DFT results

r2SCAN meta-GGA run on orthorhombic Sr3P2 (space group Pnma, no. 62) finished: ΔHf = -1.25 eV per atom [measured: Sr3P2 (phase not stated): formation enthalpy = -152 kcal/mol (298 K)]
r2SCAN meta-GGA run on LaNiCu3Zn (space group P-6m2) finished: ΔHf = -0.20 eV per atom
r2SCAN meta-GGA run on delafossite EuCuO2 finished: net magnetic moment μ = 1.50 μ_B/atom
r2SCAN+rVV10 run on monoclinic RbGd(CO3)2 (space group C2/c, no. 15) (remark: the magnetic order is undecided) finished: largest atomic magnetic moment = 6.87 μ_B, saturation magnetisation μ_0M_s = 0.00 T, FM stabilisation energy against the most favourable competing order = 0.0 meV per magnetic atom
HSEsol run on BaAl2Se4 (space group Cccm) finished: computed minimum direct band gap = 4.09 eV, volumetric mass density = 4.28 g/cm^3, signed distance to the hull of all other phases (positive above) = -67 meV/atom [measured: BaAl2Se4 (P4/nnc): density = 4.18 g/cm³ (directly measured density)]
r2SCAN meta-GGA run on cubic Lu3InN4 (space group Pm-3m, no. 221) finished: ΔHf = -1.49 eV per atom
r2SCAN meta-GGA run on orthorhombic GdNiSn (space group Pnma, no. 62) finished: bulk modulus B0 = 93 GPa
r2SCAN meta-GGA run on hexagonal PuCoAl (space group P-62m, no. 189) finished: largest atomic magnetic moment = 4.64 μ_B, saturation magnetisation μ_0M_s = 0.98 T, magnitude of the spin polarisation of the Fermi-level density of states = 47 %, FM stabilisation energy against the most favourable competing order = 5 meV per magnetic atom
r2SCAN meta-GGA run on Y13Co4Ni2 (space group Immm) finished: largest atomic magnetic moment = 1.01 μ_B, saturation magnetisation μ_0M_s = 0.04 T, magnitude of the spin polarisation of the Fermi-level density of states = 46 %, FM stabilisation energy against the most favourable competing order = 0.0 meV per magnetic atom
r2SCAN+rVV10 run on cubic K2TcBr6 (space group Fm-3m, no. 225) finished: atomic volume = 30.3 Å^3/atom
r2SCAN+rVV10 run on rhombohedral ordered InTe0.5S0.5 (space group R3m, no. 160) finished: computed electronic band gap = 0.61 eV
r2SCAN+rVV10 run on tetragonal K2NaGdCl6 (space group I4/m, no. 87) finished: volumetric mass density = 2.77 g/cm^3, signed distance to the hull of all other phases (positive above) = 43 meV/atom, cohesive energy of the solid = 3.95 eV per atom
r2SCAN meta-GGA run on monoclinic Cs3Cd2As2F13 (space group C2/m, no. 12) finished: volumetric mass density = 4.81 g/cm^3, signed distance to the hull of all other phases (positive above) = 24 meV/atom, cohesive energy of the solid = 3.65 eV per atom
r2SCAN+rVV10 run on InO(OH) (space group Pmn21) finished: volumetric mass density = 6.18 g/cm^3, signed distance to the hull of all other phases (positive above) = -10 meV/atom, cohesive energy of the solid = 4.30 eV per atom [measured: density = 6.25 g/cm³ (X-ray density)]
r2SCAN meta-GGA run on hexagonal Sr2CdF6 (space group P-62m, no. 189) finished: net magnetic moment μ = 0.00 μ_B/atom
DFT (PBE) run on orthorhombic MgCuAl2 (space group Cmcm, no. 63) finished: computed electronic band gap = 0.00 eV